PBE gives Y8P3I8 (space group R-3m) a magnetic moment of 0.00 μB/atom. r2SCAN+rVV10 gives Ba₃InS₄Cl (space group No. 140) a formation energy of -2.14 eV/atom.